tetragonal BaAu12 (I4/mmm, tetragonal) was studied in DFT (r2SCAN), where its absorption of a small sphere in water (400 to 700 nm) equals 27 μm²/μm³ and its absorption of a small sphere in water (700 to 1350 nm) equals 4.0 μm²/μm³.

Within DFT (r2SCAN), tetragonal Hf5NbZn4 (P4/mmm, tetragonal) is found to have an absorption of a small sphere in water (400 to 700 nm) of 13 μm²/μm³ and an absorption of a small sphere in water (700 to 1350 nm) of 5.2 μm²/μm³.

Within DFT (r2SCAN), tetragonal Mg5Au4Al (P4/mmm, tetragonal) is found to have an absorption of a small sphere in water (400 to 700 nm) of 7.4 μm²/μm³ and an absorption of a small sphere in water (700 to 1350 nm) of 1.7 μm²/μm³.

tetragonal Y4HfP5 (I4/mmm, tetragonal) was studied in DFT (r2SCAN), where its absorption of a small sphere in water (400 to 700 nm) equals 12 μm²/μm³ and its absorption of a small sphere in water (700 to 1350 nm) equals 6.2 μm²/μm³.

TiCo6Si6 (P6/mmm) was studied in DFT (r2SCAN), where its absorption of a small sphere in water (400 to 700 nm) equals 12 μm²/μm³ and its absorption of a small sphere in water (700 to 1350 nm) equals 5.7 μm²/μm³.

orthorhombic Sc2Ni2In (Cmmm, orthorhombic) was studied in DFT (r2SCAN), where its absorption of a small sphere in water (400 to 700 nm) equals 17 μm²/μm³ and its absorption of a small sphere in water (700 to 1350 nm) equals 5.8 μm²/μm³.

tetragonal MgZr2Mn (P4/mmm, tetragonal) was studied in DFT (r2SCAN), where its absorption of a small sphere in water (400 to 700 nm) equals 16 μm²/μm³ and its absorption of a small sphere in water (700 to 1350 nm) equals 4.9 μm²/μm³.

Within DFT (r2SCAN), monoclinic Zr2TaC2 (C2/c, monoclinic) is found to have an absorption of a small sphere in water (400 to 700 nm) of 15 μm²/μm³ and an absorption of a small sphere in water (700 to 1350 nm) of 6.6 μm²/μm³.

Within DFT (r2SCAN), RbAu2In2 (C2/m) is found to have an absorption of a small sphere in water (400 to 700 nm) of 27 μm²/μm³ and an absorption of a small sphere in water (700 to 1350 nm) of 5.6 μm²/μm³.

orthorhombic Sr2RhPdGa4 (Amm2, orthorhombic) was studied in DFT (r2SCAN), where its absorption of a small sphere in water (400 to 700 nm) equals 28 μm²/μm³ and its absorption of a small sphere in water (700 to 1350 nm) equals 5.4 μm²/μm³.

LiMgPdSn-type TiFeCoSn was studied in DFT (r2SCAN), where its absorption of a small sphere in water (400 to 700 nm) equals 9.9 μm²/μm³ and its absorption of a small sphere in water (700 to 1350 nm) equals 5.2 μm²/μm³.

Within DFT (r2SCAN), tetragonal Pd2CuZn (P4/mmm, tetragonal) is found to have an absorption of a small sphere in water (400 to 700 nm) of 20 μm²/μm³ and an absorption of a small sphere in water (700 to 1350 nm) of 4.7 μm²/μm³.

orthorhombic Y5ZrPt6 (Immm, orthorhombic) was studied in DFT (r2SCAN), where its absorption of a small sphere in water (400 to 700 nm) equals 26 μm²/μm³ and its absorption of a small sphere in water (700 to 1350 nm) equals 8.3 μm²/μm³.

Within DFT (r2SCAN), orthorhombic LaHfCu10 (Pmmm, orthorhombic) is found to have an absorption of a small sphere in water (400 to 700 nm) of 23 μm²/μm³ and an absorption of a small sphere in water (700 to 1350 nm) of 4.2 μm²/μm³.

Within DFT (r2SCAN), Ca4Rh7P6 (Im-3m) is found to have an absorption of a small sphere in water (400 to 700 nm) of 16 μm²/μm³ and an absorption of a small sphere in water (700 to 1350 nm) of 4.8 μm²/μm³.

rhombohedral W2Cr3Si (R-3m, rhombohedral) was studied in DFT (r2SCAN), where its absorption of a small sphere in water (400 to 700 nm) equals 10 μm²/μm³ and its absorption of a small sphere in water (700 to 1350 nm) equals 4.2 μm²/μm³.

Within DFT (r2SCAN), trigonal Sc3HfAl8 (P3m1, trigonal) is found to have an absorption of a small sphere in water (400 to 700 nm) of 12 μm²/μm³ and an absorption of a small sphere in water (700 to 1350 nm) of 4.5 μm²/μm³.

tetragonal Sr2Cu3ZnSb4 (P-4m2, tetragonal) was studied in DFT (r2SCAN), where its absorption of a small sphere in water (400 to 700 nm) equals 12 μm²/μm³ and its absorption of a small sphere in water (700 to 1350 nm) equals 8.4 μm²/μm³.

Within r2SCAN+rVV10, monoclinic KCuTeSe3 (P21/m, monoclinic) is found to have an absorption of a small sphere in water (400 to 700 nm) of 9.5 μm²/μm³ and an absorption of a small sphere in water (700 to 1350 nm) of 2.0 μm²/μm³.

BaCaMg2In2 (P-3m1) was studied in DFT (r2SCAN), where its absorption of a small sphere in water (400 to 700 nm) equals 19 μm²/μm³ and its absorption of a small sphere in water (700 to 1350 nm) equals 6.9 μm²/μm³.

Within DFT (r2SCAN), tetragonal Fe3Rh2Pd (P4/mmm, tetragonal) is found to have an absorption of a small sphere in water (400 to 700 nm) of 11 μm²/μm³ and an absorption of a small sphere in water (700 to 1350 nm) of 5.4 μm²/μm³.

tetragonal Ni5Zn2AlB2 (P4/mbm, tetragonal) was studied in DFT (r2SCAN), where its absorption of a small sphere in water (400 to 700 nm) equals 25 μm²/μm³ and its absorption of a small sphere in water (700 to 1350 nm) equals 5.1 μm²/μm³.

ScVP (P4/nmm) was studied in DFT (r2SCAN), where its absorption of a small sphere in water (400 to 700 nm) equals 15 μm²/μm³ and its absorption of a small sphere in water (700 to 1350 nm) equals 5.4 μm²/μm³.

rhombohedral Ni3Se2 (R32) was studied in DFT (r2SCAN), where its absorption of a small sphere in water (400 to 700 nm) equals 27 μm²/μm³ and its absorption of a small sphere in water (700 to 1350 nm) equals 4.7 μm²/μm³.